Simulation summary

- tetragonal barium titanate [P4mm], Ti(i)[0], biaxially strained by -1% in the (001) plane, cell of 40 atoms: DFT (PBE) theoretical widest gap near the Fermi level 1.989 eV, theoretical gap between filled and empty levels 0.000 eV [experiment: BaTiO3 (P4mm): band gap = 3.3 eV (n-type)]
- LuYMg8Rb2Sb8 [C2/m]: rSCAN (remark: doubtful: it includes the strain energy of another functional's geometry) energy of mixing from RbMg4LuSb4 and RbMg4YSb4 in the P2/m structure 0.301 meV/atom
- AuAg3Cu8Sn4 [Cm], neutral Au-on-Ag antisite (next to 2 Ag, 1 Au, 5 Cu and 4 Sn), 32-atom cell: r2SCAN meta-GGA density of states within about 0.4 eV of the Fermi level 0.275 states/eV per atom
- Ga6PN5 [P31m]: PET-OMat-S (machine-learned potential) volume 13.0 Å³ per atom